SrZnGa (space group Imm2, orthorhombic); r²SCAN; unscreened Drude plasma energy 3.38 eV; minimum Drude plasma frequency over polarization directions 3.01 eV; lowest-energy plasmon 11.61 eV; α_s (opaque sample) 43 %; daylight transmission at 10 nm thickness 21 %; hyperbolic bandwidth 0.00 eV